DFT results

At the transition-state theory on HSE06-D3(BJ)//r²SCAN+rVV10 level, tetrakis(dimethylamido)hafnium adsorbed on a full inhibitor layer of ethanol (bound by EtOH + OH* → C2H5O* + H2O; 3.4 per nm²), less one molecule per cell, on amorphous MoO3 with 4.1 OH per nm² (a model of molybdenum's native oxide) (1.46 nm² cell) (remark: not checked against measurements; a structure isn't fully relaxed; one patch of a glass that a learned potential made; with estimated vibrations) shows a Arrhenius activation energy of molecular desorption (250 °C) of 2.13 eV, a log10 of the rate constant of molecular desorption in s⁻¹ (150 °C) of -5.0, a log10 of the rate constant of molecular desorption in s⁻¹ (250 °C) of -0.1 and a log10 of the rate constant of molecular desorption in s⁻¹ (350 °C) of 3.1.
At the harmonic transition-state theory on rev-vdW-DF2 level, the reaction CoCp(CO)2* → CoCp(CO)* + CO* on Al/Co-terminated CoAl(110) (remark: this method missed its lab check on barriers; the program warned about an electronic state; it probably has a faster way to split) shows a log10 of the forward rate constant in s⁻¹ (200 °C) of 11.9, a log10 of the forward rate constant in s⁻¹ (300 °C) of 11.9, a log10 of the forward rate constant in s⁻¹ (400 °C) of 12.0, a log10 of the backward rate constant in s⁻¹ (300 °C, per site at unit coverages) of 5.0 and a log10 of the reaction probability per collision from the gas (300 °C) of 0.0.